Calculations on Mo2AsP (P-6m2) with PET-MAD-S 1.6 (machine-learned potential) yield a bulk modulus of 182 GPa.

Calculations on ScAlN₂ (P-4m2) with PBEsol yield a bulk modulus of 169 GPa.